Computed values

Calculations on a Ga atom (bonded to 4 O; 3.98 Å from the defect) at interstitial H (charge -1; as a hydroxyl; nearest metals Zn at 2.7 Å, Ga at 2.7 Å, Ga at 2.9 Å, In at 2.9 Å and Ga at 3.2 Å) in amorphous 1:3:2 indium-gallium-zinc oxide with LAK on r2SCAN geometries (remark: such values missed their lab check; a learned potential made the glass; metals trap two of the electrons, and in HSE06 such forms are almost never as stable as charge +1) yield a gallium-71 quadrupolar coupling C_Q of -11.9 MHz.

With DFT-r2SCAN, we obtain for a Ga atom (bonded to 5 O at 1.87 to 2.13 Å) in In-Ga-O in the amorphous phase (In:Ga at. ratio 1:2) (defect-free quenched configuration #3) (remark: such values missed their lab check; a learned potential made the glass) a gallium-71 quadrupolar coupling C_Q of -17.5 MHz and a quadrupole asymmetry parameter η of 0.79.

Calculations on a Ga atom (bonded to 4 O; 3.61 Å from the defect) at interstitial H (charge -1; as a hydroxyl; nearest metals Zn at 2.5 Å, Ga at 2.5 Å, Ga at 2.5 Å, Ga at 2.6 Å and Ga at 2.8 Å) in Ga-Zn-O in the amorphous phase (Ga:Zn at. ratio 5:1) with DFT-r2SCAN (remark: such values missed their lab check; a learned potential made the glass; metals trap two of the electrons; includes a lasting rearrangement of the glass) yield a gallium-71 quadrupolar coupling C_Q of -9.7 MHz and a quadrupole asymmetry parameter η of 0.82.

Calculations on a Ga atom (bonded to 4 O; 2.45 Å from the defect) at interstitial H (charge +1; as a hydroxyl; nearest metals Ga at 2.5 Å, Ga at 2.5 Å, In at 2.8 Å, In at 2.8 Å and Ga at 3.2 Å) in InGaZnO4 with an amorphous structure with HSE06 on r2SCAN geometries (remark: such values missed their lab check; a learned potential made the glass; includes a lasting rearrangement of the glass) yield a gallium-71 quadrupolar coupling C_Q of -26.2 MHz.

With HSE06 on r2SCAN geometries, we obtain for a Ga atom (bonded to 4 O at 1.83 to 1.91 Å) (the lower in coupling of 2 such) in amorphous In-Ga-Zn oxide (In:Ga:Zn = 1:3:6) (defect-free, quenched sample 5) (remark: such values missed their lab check; a learned potential made the glass) a gallium-71 quadrupolar coupling C_Q of 11.6 MHz.

With LAK on r2SCAN geometries, we obtain for a Ga atom (bonded to 4 O; 2.70 Å from the defect) at interstitial H (charge -1; as a hydroxyl; nearest metals Ga at 2.5 Å, Zn at 2.5 Å, Zn at 2.5 Å, Zn at 2.6 Å and Ga at 2.7 Å) in Ga-Zn-O in the amorphous phase (Ga:Zn at. ratio 2:1) (remark: such values missed their lab check; a learned potential made the glass; metals trap two of the electrons; includes a lasting rearrangement of the glass) a gallium-71 quadrupolar coupling C_Q of 10.1 MHz.

Calculations on a Ga atom (bonded to 4 O; 2.50 Å from the defect) at an O vacancy (charge 0; the missing O was bonded to 2 Ga and 1 Zn; nearest metals Zn at 1.5 Å, Ga at 1.6 Å, Ga at 2.5 Å, Zn at 3.0 Å and Ga at 3.3 Å) in amorphous Ga-Zn oxide (Ga:Zn = 1:1) with DFT-r2SCAN (remark: such values missed their lab check; a learned potential made the glass) yield a gallium-71 quadrupolar coupling C_Q of 19.7 MHz and a quadrupole asymmetry parameter η of 0.29.

With LAK on r2SCAN geometries, we obtain for a Ga atom (bonded to 5 O; 3.67 Å from the defect) at an O vacancy (charge 0; the missing O was bonded to 2 Ga; nearest metals Ga at 1.4 Å, Ga at 1.6 Å, Ga at 2.7 Å, Ga at 3.6 Å and Ga at 3.6 Å) in Ga2O3 with an amorphous structure (remark: such values missed their lab check; a learned potential made the glass) a gallium-71 quadrupolar coupling C_Q of 13.5 MHz.

With DFT-r2SCAN, we obtain for a Ga atom (with a share of the trapped electrons; neighbours O at 1.89, 1.94 and 1.95 Å; nearest metal In at 2.62 Å; 2.57 Å from the defect) at interstitial H (charge -1; as a hydroxyl; nearest metals In at 2.5 Å, Ga at 2.6 Å, Ga at 2.6 Å, In at 3.0 Å and Ga at 3.2 Å) in In-Ga-O in the amorphous phase (In:Ga at. ratio 1:5) (remark: such values missed their lab check; a learned potential made the glass; metals trap two of the electrons, and in HSE06 such forms are almost never as stable as charge +1) a gallium-71 quadrupolar coupling C_Q of -16.9 MHz and a quadrupole asymmetry parameter η of 0.52.

With HSE06 on r2SCAN geometries, we obtain for a Ga atom (bonded to 5 O at 1.85 to 2.17 Å) in In-Ga-O in the amorphous phase (In:Ga at. ratio 3:1) (defect-free quenched configuration #8) (remark: such values missed their lab check; a learned potential made the glass; the sign means little, as η is near 1) a gallium-71 quadrupolar coupling C_Q of 14.5 MHz.

With HSE06 on r2SCAN geometries, we obtain for a Ga atom (bonded to 5 O at 1.87 to 2.05 Å) in amorphous 3:2:1 indium-gallium-zinc oxide (defect-free quenched configuration #7) (remark: such values missed their lab check; a learned potential made the glass) a gallium-71 quadrupolar coupling C_Q of -15.8 MHz.

With LAK on r2SCAN geometries, we obtain for a Ga atom (bonded to 4 O; 3.69 Å from the defect) at interstitial H (charge -1; as a hydroxyl; nearest metals Ga at 2.3 Å, Zn at 2.6 Å, Ga at 2.6 Å, In at 2.8 Å and Zn at 2.9 Å) in amorphous In-Ga-Zn oxide (In:Ga:Zn = 1:4:1) (remark: such values missed their lab check; a learned potential made the glass; metals trap two of the electrons, and in HSE06 such forms are almost never as stable as charge +1; includes a lasting rearrangement of the glass) a gallium-71 quadrupolar coupling C_Q of 16.4 MHz.

With HSE06 on r2SCAN geometries, we obtain for a Ga atom (bonded to 5 O at 1.84 to 2.29 Å) (the higher in coupling of 2 such) in amorphous 2:3:1 indium-gallium-zinc oxide (defect-free quenched configuration #7) (remark: such values missed their lab check; a learned potential made the glass) a gallium-71 quadrupolar coupling C_Q of 18.9 MHz.

Calculations on a Ga atom (bonded to 4 O; 3.29 Å from the defect) at interstitial H (charge -1; as H on metal; nearest metals In at 1.8 Å, In at 2.1 Å, In at 3.1 Å, Ga at 3.3 Å and Ga at 3.3 Å) in In-Ga-O in the amorphous phase (In:Ga at. ratio 1:1) with HSE06 on r2SCAN geometries (remark: such values missed their lab check; a learned potential made the glass; usually not the lowest form at this charge; includes a lasting rearrangement of the glass) yield a gallium-71 quadrupolar coupling C_Q of 27.2 MHz.

With LAK on r2SCAN geometries, we obtain for a Ga atom (bonded to 4 O; 3.05 Å from the defect) at an O vacancy with one H 4.4 Å away (charge +1; as H on metal; the missing O was bonded to 1 In and 2 Ga; the metals nearest to the vacant site are Ga at 2.1 Å, Ga at 2.5 Å, In at 2.7 Å, In at 3.1 Å and Ga at 3.2 Å) in amorphous In-Ga oxide (In:Ga = 2:1) (remark: such values missed their lab check; a learned potential made the glass) a gallium-71 quadrupolar coupling C_Q of -7.6 MHz.

With DFT-r2SCAN, we obtain for a Ga atom (bonded to 4 O and 1 H; to 4 O without the defect; 1.80 Å from the defect) at an O vacancy holding one H (charge -1; as H on metal; the missing O was bonded to 1 In and 2 Ga; nearest metals Ga at 1.9 Å, Ga at 1.9 Å, Zn at 3.0 Å, Ga at 3.1 Å and Ga at 3.2 Å) in amorphous In-Ga-Zn oxide (In:Ga:Zn = 1:2:1) (remark: such values missed their lab check; a learned potential made the glass; it may ionize in a larger cell; metals trap two of the electrons, and in HSE06 such forms are almost never as stable as charge +1; includes a lasting rearrangement of the glass) a gallium-71 quadrupolar coupling C_Q of 13.8 MHz and a quadrupole asymmetry parameter η of 0.85.

Calculations on a Ga atom (bonded to 4 O; 2.64 Å from the defect) at interstitial H (charge +1; as a hydroxyl; nearest metals Zn at 2.4 Å, Zn at 2.5 Å, Ga at 2.6 Å, Zn at 2.7 Å and Ga at 3.4 Å) in Ga-Zn-O in the amorphous phase (Ga:Zn at. ratio 1:2) with DFT-r2SCAN (remark: such values missed their lab check; a learned potential made the glass; includes a lasting rearrangement of the glass; the sign means little, as η is near 1) yield a gallium-71 quadrupolar coupling C_Q of -7.4 MHz and a quadrupole asymmetry parameter η of 0.92.